Computed values

Task: estimate the r2SCAN with HSE06 band edges result for an interstitial hydrogen atom in tetragonal FOY (in the growth that favours it most).
Answer: formation energy with the Fermi level at midgap 2.10 eV

Task: estimate the r²SCAN result for the (001) surface of ErFe2Si2 [I4/mmm] (ending in half a plane of Er over Si).
Answer: outward displacement of the outermost Er atoms relative to the slab centre -0.28 Å

Task: estimate the PBE0 result for the magnesium–yttrium complex (Mg(Hf)–Y(Zr)) in HfO4Zr [Pc] (an ordered alloy).
Answer: binding energy of the complex (isolated defects minus complex) for Mg(Hf)′′ + Y(Zr)′ ⇌ (Mg(Hf)-Y(Zr))′′′ -0.24 eV

Q: What does r²SCAN give for an α-O8V2Zn3(130) slab (outermost layer O (out of ZnO2), subsurface O (out of VO), Zn, half a layer of O, V (out of VO), O, ZnO (out of ZnO2) and O, from the bulk band edges)?
A: The EA is 5.22 eV.